Computed values

SiO2 layer on the (001) surface of silicon, P on Si's site with added H (charge 0; 3.2 Å into the Si from the interface; nearest its centre are H at 1.1 Å, P at 1.1 Å and Si at 2.4 Å) in a stack | PBEsol on HSE06 geometries (remark: atoms' shifts narrowly missed their lab check; one small model of the interface) | initial-state Si 2p XPS shift produced by the defect at a single atomic site 4.1 Å from its center: 0.01 eV | initial-state Si 2p XPS shift produced by the defect at a single atomic site 4.2 Å from its center: 0.04 eV | initial-state contribution to the defect-induced Si 2p binding-energy shift ΔE_B, averaged over 2 atoms at a distance of 4.5 Å from the defect center: -0.04 eV | initial-state Si 2p XPS shift produced by the defect at a single atomic site 4.8 Å from its center: -0.15 eV